Formula & Space group & Case & Functional & Remark & Result & expt. \\
\hline
tetragonal Cs₂GeCl₅Br & I4mm, no. 107 & (100) surface plane, t_film = 7.3 Å & DFT-HSE06 & - & calculated minimum vertical band gap 3.519 eV & - \\
rhombohedral Lu₂O₃ & R3̄c, no. 167 & - & DFT-HSE06 & - & calculated electronic band gap 5.86 eV & Lu2O3 (cubic, Ia-3): band gap = 5.8 eV \\
trigonal CaGe₂ & P3̄m1, no. 164 & - & DFT-r2SCAN & - & density of states within about 0.4 eV of the Fermi energy 0.202 states/eV per atom & - \\
orthorhombic MnFe₅Co₂ & Cmm2, no. 35 & (010) surface plane, t_film = 9.9 Å & DFT-PBEsol & doubtful & E_vac − EF 4.97 eV & - \\
orthorhombic Pb₂CdS₃ & Imm2, no. 44 & (100) surface plane, t_film = 4.2 Å & HISS & - & calculated electronic band gap 2.80 eV & - \\
tetragonal InSb₂O₄Br & P4/mmm, no. 123 & V_O (q = 0), 32-atom supercell, elemental reference states & SevenNet-0 (machine-learned potential) & - & formation energy 3.23 eV & - \\
orthorhombic Bi₂O₃ & Pbcn, no. 60 & (010) surface plane, t_film = 7.8 Å & MACE-MPA-0 (machine-learned potential) & - & surface energy per unit area 0.27 J/m² & - \\
HfIr2Zn & Fm-3m & Al substituting for Zn, 1 in 8 & rev-vdW-DF2 & doubtful & density of states within about 0.4 eV of the Fermi energy 0.420 states/eV per atom & - \\
SnSiO4 & Cmmm & Al substituting for Si, 1 in 4 & DFT-PBEsol & - & substitution energy 0.75 eV & - \\
tetragonal ScGe₂TaO₈ & I4̄, no. 82 & - & DFT-HSE06 & - & calculated largest gap near EF 5.278 eV; calculated energy gap between occupied and unoccupied states 5.278 eV & - \\
tetragonal Ru₄Rh₅ & I4/mmm, no. 139 & (110) surface plane, t_film = 11.3 Å & DFT (LDA) & - & calculated electronic band gap 0.00 eV & - \\
Rh6PtGa & C2/m & neutral Ga-on-Pt antisite, 32-atom cell, from the pure elements & PET-OMAD-S (machine-learned potential) & - & formation energy -1.35 eV & - \\
hexagonal CaY₃ & P6₃/mmc, no. 194 & - & DFT (LDA) & doubtful: it includes the strain energy of another functional's geometry & formation energy from the elements 0.14 eV/atom & - \\
chalcopyrite CuBSe2 & I-42d & Al substituting for Cu, 1 in 10 & DFT-PBEsol & doubtful: the moment doesn't fit the electron count, so bands are partly filled on this k-mesh & total spin magnetic moment of the cell 0.512 Bohr magnetons; largest on-site spin moment 0.068 Bohr magnetons & - \\
Ti6Ni7 & R-3m & (10-11) surface, 4.0 Å film & DFT-HSE06 & - & density of states within about 0.2 eV of the Fermi energy 0.728 states/eV per atom & - \\
triclinic ordered InP₀.₆₂₅Sb₀.₃₇₅ & P1, no. 1 & Te_Sb (site 1 of 3), substituted fraction x = 1/6 & r²SCAN-L & doubtful: it includes the strain energy of another functional's geometry & substitution energy 0.00 eV & - \\